Simulation summary

formula & symmetry & case & method & remark & result \\
\hline
MgPb4Se5 & #71 & - & r²SCAN & - & mean electron mass 0.20 electron masses \\
Rb2AuI & #166 & - & r²SCAN & - & density 4.422 g/cm³; mean distance to the nearest neighbour 3.563 Å; lattice constant a 5.081 Å; lattice constant c 24.93 Å; mean distance from the I site to its 6 nearest neighbours 3.663 Å \\
Ca2Zn2SiAs & #187 & - & PBEsol & - & elastic constant C33 56.58 GPa; elastic constant C44 29.31 GPa; Drude plasma energy (mean over directions) 3.503 eV; Drude plasma energy (in the basal plane) 3.975 eV; Drude plasma energy (along c) 2.287 eV; resistivity times mean free path, ρλ (mean over directions) 18.38 10⁻¹⁶ Ω m² \\
ordered Mg0.5Hg0.5SiP2 & #82 & - & PBEsol & - & bulk modulus 81 GPa \\
MgLaSn2 & #123 & - & optPBE-vdW & - & elastic constant C33 94.56 GPa; elastic constant C44 30.89 GPa; Poisson's ratio (Hill average) 0.268; longitudinal speed of sound in a polycrystal 3.783 km/s; transverse speed of sound in a polycrystal 2.131 km/s; elastic Debye temperature 233.7 K \\
RbLiHgTe & #216 & - & PBEsol & doubtful: the cell is unstable against strain in DFT & elastic constant C11 34.64 GPa; elastic constant C12 13.03 GPa; elastic constant C44 -30.49 GPa \\
AgGeNS & #15 & - & r²SCAN & - & elastic Debye temperature 186.8 K \\
RbCdIrBr4Cl2 & #5 & - & TM & - & mean electron mass 2.37 electron masses \\
La4Sc & R-3m & at 1.5 GPa & PET-MAD-S 1.6 (machine-learned potential) & without LO-TO splitting & top optical phonon 138 cm⁻¹ \\
K3InNb2O8 & #164 & - & B3LYP+SOC & - & calculated smallest direct gap 6.203 eV \\
Y3N2 & R-3m & - & HISS & - & calculated band gap 0.00 eV \\
Y2ZnAl & #71 & - & HSE06 & - & volume 23.3 Å³ per atom \\
In2BNSb2 & #8 & - & LDA & - & density of states within about 0.2 eV of the Fermi level 0.207 states/eV per atom \\
Sc2Zn & #139 & - & HSE06 & - & density of states within about 0.2 eV of the Fermi level 0.650 states/eV per atom; mean Fermi velocity 2.977 10⁵ m/s \\
VNbO5 & #129 & - & PBEsol+U+D3(BJ)-ATM & - & hole mass (harmonic mean over directions) 2.249 m_e; shear modulus (Hill average) 33.90 GPa; Young's modulus (Hill average) 86.28 GPa; elastic constant C11 195.6 GPa; elastic constant C12 95.27 GPa \\
CoGa2 & #123 & (110) plane strained biaxially by -1% & HSE06 & - & calculated band gap 0.00 eV \\
WIr & #123 & - & LDA & - & density of states within about 0.2 eV of the Fermi level 0.449 states/eV per atom; mean Fermi velocity 7.739 10⁵ m/s \\
ordered AlAs0.25Sb0.75 & #115 & uniaxially strained by -1% along [100] & HSE06 & - & calculated smallest direct gap 1.511 eV \\
ordered Hg0.25Zn0.75Se & #156 & - & PET-OMAD-S (machine-learned potential) & without LO-TO splitting & top optical phonon 231 cm⁻¹ \\
In3Ga2AsSb4 & R3m & -2.25% uniaxial strain along [0001], other dimensions held & r²SCAN & - & lowest optical phonon at the zone centre (negative if imaginary) 26.78 cm⁻¹ \\
SnPb2S2I2 & #12 & - & HSE06 & - & volume 35.1 Å³ per atom \\
Nb3V2Cr & #10 & - & r²SCAN & - & density of states within about 0.4 eV of the Fermi level 1.327 states/eV per atom \\
CaCuAl & #187 & - & r²SCAN & - & density 3.371 g/cm³; mean distance to the nearest neighbour 2.730 Å; lattice constant a 4.330 Å; lattice constant c 3.962 Å; shortest distance from Cu to another atom 2.500 Å \\
SrAg4Zn & P-6m2 & - & optB88-vdW & - & volume 21.6 Å³ per atom \\
ordered Mg0.75Hg0.25S0.75Se0.25 & #8 & - & LDA & - & hole mass (harmonic mean over directions) 0.935 m_e \\
Hf2Co3Al & #65 & - & PBEsol & - & lowest optical phonon at the zone centre (negative if imaginary) 88.20 cm⁻¹ \\
Ta5NbSi2 & P-4m2 & - & PET-MAD-S 1.6 (machine-learned potential) & - & bulk modulus 172 GPa \\
Rb3AgTe & #176 & - & optB88-vdW & doubtful & density of states within about 0.2 eV of the Fermi level 0.420 states/eV per atom \\
AuAsO4 & I-4 & - & HSEsol & - & mean electron mass 1.83 electron masses \\
YCo2B2 & #139 & - & PBEsol+DMFT & - & largest lasting moment of a d shell in the paramagnet 0.038 μB; largest instantaneous moment of a d shell 1.408 μB; mass enhancement of the quasiparticles 1.147 \\
Ba6S5Te & #12 & - & rev-vdW-DF2 & - & calculated smallest direct gap 2.159 eV \\
Zr6WPt & #139 & uniaxially strained by -1.6% along [110] & GAM & - & volume 21.0 Å³ per atom \\